Computed values

compound	symmetry	system	functional	remark	surface energy γ [J/m2]
Ni5N	I4/m	(121) surface, no spin	r²SCAN	-	2.00
(101)-oriented CrCl surface	I4/mmm, no. 139	another cut	r²SCAN	perhaps lowered by a distortion	0.08